## ordered GaP0.2As0.8 (No. 119)
PBEsol+D3(BJ) results
enthalpy of formation: -0.29 eV atom⁻¹

## ZrCu5P (No. 123)
r2SCAN meta-GGA results
enthalpy of formation: 0.08 eV atom⁻¹

## MgLaCuAu (No. 160)
GGA-PBEsol results
enthalpy of formation: -0.43 eV atom⁻¹

## BaRhO2 (No. 63)
r2SCAN+D3(BJ) results
enthalpy of formation: -1.91 eV atom⁻¹

## ZnCd4S2Te3 (No. 160)
rSCAN results
remark: doubtful: it includes the strain energy of another functional's geometry
enthalpy of formation: -0.62 eV atom⁻¹

## Ba3Al2Zn (No. 123)
r2SCAN+D4 results
enthalpy of formation: -0.06 eV atom⁻¹

## BaAg2S2 (No. 139)
SevenNet-0 (machine-learned potential) results
enthalpy of formation: -0.88 eV atom⁻¹

## ZrTaNb (No. 156)
PET-OMat-S (machine-learned potential) results
enthalpy of formation: 0.07 eV atom⁻¹

## CsRb2PF6 (No. 146)
mBEEF results
enthalpy of formation: -2.65 eV atom⁻¹

## CaSb2TiO6 (No. 146)
GGA-PBEsol results
enthalpy of formation: -2.19 eV atom⁻¹

## ScRhNi2 (No. 123)
HSE06 hybrid DFT results
remark: doubtful: it relaxed to a cell whose proportions differ from the given one's by over 8%
enthalpy of formation: -0.66 eV atom⁻¹

## BaIrGa2 (No. 166)
HSE06 hybrid DFT results
remark: doubtful: it includes the strain energy of another functional's geometry
enthalpy of formation: -0.57 eV atom⁻¹

## Nb2ZnGa5 (No. 65)
MS1 results
enthalpy of formation: -0.36 eV atom⁻¹

## ScAg2Ga (No. 123)
PET-OMAD-S (machine-learned potential) results
enthalpy of formation: -0.21 eV atom⁻¹

## ScGaTe3 (No. 36)
r2SCAN+D3(BJ) results
enthalpy of formation: -0.91 eV atom⁻¹

## BaGa2B2O7 (No. 155)
DFT-LDA results
remark: doubtful: it includes the strain energy of another functional's geometry
enthalpy of formation: -2.59 eV atom⁻¹